Simulation summary

CrKS2O8 (P-3) by HSE06 hybrid DFT (remark: doubtful) → mean electron effective mass 6.64 m_e
Ga7As6Sb (R3m) by PET-OMat-S (machine-learned potential) → elastic constant C44 32.69 GPa, Poisson's ratio (Hill average) 0.235, Vickers hardness (empirical estimate) 5.496 GPa, longitudinal speed of sound in a polycrystal 4.543 km/s, transverse speed of sound in a polycrystal 2.674 km/s, elastic Debye temperature 303.0 K
FeNi2Al4 intermetallic (I4/mmm) by PBEsol+SOC → net magnetic moment 0.14 μB/atom
SnSr6SiNF (F-43m) by vdW-DF3-opt1 → volume 26.6 Å³/atom
Fe7Co3PdNi3 (P4mm) by r2SCAN meta-GGA (remark: doubtful: it relaxed to a cell whose proportions differ from the given one's by over 8%) → lowest optical phonon at the zone centre (negative if imaginary) 50.60 cm⁻¹
Hg2Ge2PAs3 (P1) by mBEEF (remark: doubtful: it includes the strain energy of another functional's geometry) → formation energy -0.01 eV/atom
Ti2VAu intermetallic (Ama2) by HSE06 hybrid DFT → bulk modulus 167 GPa
AgPbTeF (P4/nmm) by BEEF-vdW → bulk modulus 45 GPa
GaB3NP3 (Pm) by DFT (PBEsol) → reflectance at 589 nm 28.29 %, refractive index at 589 nm 3.246, extinction coefficient at 589 nm 0.278, refractive index at 193 nm 2.530, extinction coefficient at 193 nm 3.155
Y5ScGa2O2 (yttrium scandium gallium oxide) (Amm2) by DFT-LDA → density of states within about 0.2 eV of the Fermi level 0.722 states/eV per atom
C22H18O2 (P-1), external pressure of 2 GPa by DD-PBE0 → calculated band gap 4.12 eV
YPt2NiGa4 intermetallic (R-3m) by SevenNet-l3i5 (machine-learned potential) → elastic constant C44 19.99 GPa, Poisson's ratio (Hill average) 0.419, longitudinal speed of sound in a polycrystal 3.778 km/s, transverse speed of sound in a polycrystal 1.413 km/s, elastic Debye temperature 188.1 K
Pt5Li (P4/mmm) by PET-OMat-S (machine-learned potential) → lowest optical phonon at the zone centre (negative if imaginary) 41.47 cm⁻¹
Ga7Sb3As4 (R3m) by HSE06 hybrid DFT → calculated band gap 0.16 eV
Ti4W5 intermetallic (P-3m1) by HSE03 → volume 16.0 Å³/atom
Fe2Si (P-3m1), +0.8% uniaxial strain along [0001] by DFT (PBEsol) → lattice constant a 3.877 Å, lattice constant c 4.816 Å, density 7.403 g/cm³, mean distance to the nearest neighbour 2.361 Å, shortest distance from Fe to its first shell of neighbours 2.343 Å, longest distance from Fe to its first shell of neighbours 2.421 Å; vs experiment: unstrained Fe2Si (hexagonal, P-3m1): a = 4.052 Å; unstrained Fe2Si (phase not stated): density = 7 g/cm³